r2SCAN meta-GGA run on lanthanum bismuth oxide (LaBiO₄) (C2/c, No. 15), (11-1) surface (remark: may be polar) finished: surface energy γ = 1.0 J m⁻²
r2SCAN meta-GGA run on zinc indium aluminum oxide (Zn₃InAlO₆) (R3m, No. 160), (11-23) surface (remark: may be polar) finished: surface energy γ = 1.4 J m⁻²
r²SCAN+rVV10 run on calcium zinc tin phosphide (CaZnSnP₂) (P6₃mc, No. 186), (20-21) surface (remark: may be polar) finished: surface energy γ = 0.9 J m⁻²
r²SCAN+rVV10 run on (021)-oriented nitrogen(III) fluoride surface (Pnma, No. 62) finished: surface energy γ = 0.1 J m⁻²
r2SCAN meta-GGA run on nickel palladium oxide (NiPd₃O₈) (P4₃32, No. 212), (100) surface, spin polarisation off finished: surface energy γ = 1.4 J m⁻²
DFT (PBEsol) run on (10-10)-oriented D019 Ti₃In surface finished: surface energy γ = 1.9 J m⁻²
r2SCAN meta-GGA run on lithium zinc molybdenum oxide (Li₂Zn₂Mo₂O₉) (P-3c1, No. 165), (10-12) surface finished: surface energy γ = 0.6 J m⁻²
r2SCAN meta-GGA run on Mg2Pb (P42/mnm), (210) surface finished: surface energy γ = 0.2 J m⁻²
r²SCAN+rVV10 run on (10-17)-oriented zinc(II) nitrate surface (R-3, No. 148) finished: surface energy γ = 0.3 J m⁻²
r²SCAN+rVV10 run on (100)-oriented PdGeTe surface (P2₁3, No. 198) finished: surface energy γ = 0.8 J m⁻²
r2SCAN meta-GGA run on LiMg2Ga4 (I4/mmm), (105) surface finished: surface energy γ = 0.7 J m⁻²
r²SCAN+rVV10 run on RbKPt (Pnma), (100) surface finished: surface energy γ = 0.4 J m⁻²
r2SCAN meta-GGA run on Te2Se (C2), (010) surface (remark: may be polar) finished: surface energy γ = 0.1 J m⁻²
r²SCAN+rVV10 run on potassium gold hydride (KAuH₃) (P4/mbm, No. 127), (101) surface finished: surface energy γ = 0.4 J m⁻²
r2SCAN meta-GGA run on Au-Hg compound AuHg₂ (I4/mcm, No. 140), (110) surface finished: surface energy γ = 0.4 J m⁻²
r²SCAN+rVV10 run on NbNOF6 (P-1), (011) surface finished: surface energy γ = 0.2 J m⁻²
r²SCAN+rVV10 run on calcium tin telluride (CaSn₄Te₅) (I4/mmm, No. 139), (001) surface finished: surface energy γ = 0.3 J m⁻²
r2SCAN meta-GGA run on Ta-Zn-Ga compound TaZn₂Ga (P4/mmm, No. 123), (112) surface finished: surface energy γ = 1.8 J m⁻²
DFT (PBEsol) run on MgPdAs (F-43m), (110) surface finished: surface energy γ = 1.0 J m⁻²
r2SCAN meta-GGA run on Ta-Ir-Al compound TaIrAl (Cmcm, No. 63), (110) surface finished: surface energy γ = 2.3 J m⁻²
r2SCAN meta-GGA run on magnesium zirconium oxide (MgZr₂O₅) (Cmcm, No. 63), (110) surface finished: surface energy γ = 0.9 J m⁻²
r2SCAN meta-GGA run on lanthanum gallium titanium oxide (La₈Ga₂Ti₂O₁₉) (Pm, No. 6), (210) surface finished: surface energy γ = 0.7 J m⁻²
r2SCAN meta-GGA run on (110)-oriented Li₅SiSb₄ surface (P4/m, No. 83) finished: surface energy γ = 0.4 J m⁻²
r2SCAN meta-GGA run on (101)-oriented Zn₂SnSiSb₄ surface (I-4, No. 82) (remark: may be polar) finished: surface energy γ = 0.6 J m⁻²
r2SCAN meta-GGA run on Os-Ti-Al compound Os₂TiAl (P4/mmm, No. 123), (221) surface finished: surface energy γ = 3.1 J m⁻²
r²SCAN+U run on CuReO4 (I-4), (213) surface finished: surface energy γ = 0.2 J m⁻²
r2SCAN meta-GGA run on lead rhenium oxide (Pb₂Re₂O₉) (C2/c, No. 15), (010) surface finished: surface energy γ = 0.1 J m⁻²
r2SCAN meta-GGA run on (110)-oriented Pb₄Sn₂TaAsO₁₃ surface (C2, No. 5) (remark: may be polar) finished: surface energy γ = 1.0 J m⁻²
DFT (PBEsol) run on Sc-Ni-In compound Sc₂NiIn (Fm-3m, No. 225), (111) surface, spin polarisation off (remark: perhaps lowered by a distortion) finished: surface energy γ = 1.2 J m⁻²
r2SCAN meta-GGA run on magnesium cadmium zinc arsenide (MgCd₂ZnAs₄) (P2₁, No. 4), (001) surface finished: surface energy γ = 0.5 J m⁻²
r²SCAN+rVV10 run on thallium gold sulfide (TlAuS₂) (I-42d, No. 122), (116) surface (remark: perhaps lowered by a distortion) finished: surface energy γ = 0.3 J m⁻²
r2SCAN meta-GGA run on zirconium tantalum boride (Zr₂TaB₆) (P6/mmm, No. 191), (0001) surface finished: surface energy γ = 3.3 J m⁻²